formula & space group & functional & N(E$_F$) [per eV per atom] \\
\hline
Sr$_2$MgGa$_3$ & Fmmm, orthorhombic & DFT-r2SCAN & 0.39 \\
La$_3$Fe & Cmcm, orthorhombic & DFT-r2SCAN & 0.93 \\